Computed values

We ran r2SCAN+SOC on tetragonal Cu$_{12}$NbTi$_2$ [#87] (under 10 GPa pressure) and found that its calculated bandgap energy is 0.00 eV.
When tetragonal Sn$_4$PtNiFe$_2$Nb$_4$ [#82] is calculated with SCAN0, the calculated bandgap energy is 1.59 eV.
We ran optB86b-vdW on HgTe [P63/mmc] and found that its calculated bandgap energy is 0.00 eV. Experiment gives HgTe (F-43m) a band gap of 0.0 eV (300 K).
When rhombohedral Sn$_5$S$_2$SeTe$_2$ [#166] (under 6 GPa pressure) is calculated with PBEsol, the calculated bandgap energy is 0.00 eV.
We ran r2SCAN on Tl2WBr6 [Fm-3m] and found that its calculated bandgap energy is 0.00 eV.
When Mg3Y3Au2Cu [P-62m] (+2.4% biaxial strain in the (11-20) plane, other dimensions held) is calculated with BEEF-vdW, the calculated bandgap energy is 0.00 eV.
We ran TPSS on tetragonal GaAuTeSe [#99] (in the AuInTeSe lattice) and found that its calculated bandgap energy is 0.00 eV.
When LaGa2 [P6/mmm] (+2% uniaxial strain along [1-100]) is calculated with LDA, the calculated bandgap energy is 0.00 eV. Measurements on unstrained LaGa2 (P6/mmm) find a band gap of 0 eV (a metal, no gap).